First-principles data

Compound  Symmetry  Case  Method  Result
A15 SnTa$_{3}$  -  -  PBEsol  electronic density of states near the Fermi level (within about 0.4 eV) 1.012 states/eV per atom
KSnBr3  Cmcm  (100) surface, 8.6 Å film  HLE16  electron affinity 3.51 eV
La3CrAlS7  P63  neutral S vacancy (site 3 of 3), 24-atom cell  r2SCAN  displacement d$_{max}$ of the most displaced host atom 0.350 Å
yttrium scandium nitride (YSc$_{2}$N$_{3}$)  #11  (100) facet, 5.6 Å thick  HSE06  calculated E$_{g}$^dir 1.205 eV